Computed values

formula  symmetry  case  theory  lowest zone-center optical phonon frequency (negative if imaginary) [1/cm]
Ti2NiAu intermetallic  P4mm, #99  -2.4% biaxial strain in the (100) plane  r²SCAN  126.2
Sc3Ir2Ga intermetallic  P4/mmm, #123  -  HISS  93.67
TaMo8 intermetallic  I4/mmm, #139  +0.75% shear strain between [001] and [100]  EAM (force field)  112.5
LaAuGa2 intermetallic  R-3m, #166  -  PET-OMAD-S (machine-learned potential)  15.92